Simulation summary

At the HSE06 at r2SCAN's lattice level, a vacancy of Ga next to interstitial H in CuAu-I ordered InGaAs2 (P-4m2) (In and Ga in alternate (001) planes (the real alloy is mostly random), charge -2, Cs symmetry) shows a H–As bond length at the defect (64-site supercell, single k-point) of 1.511 Å.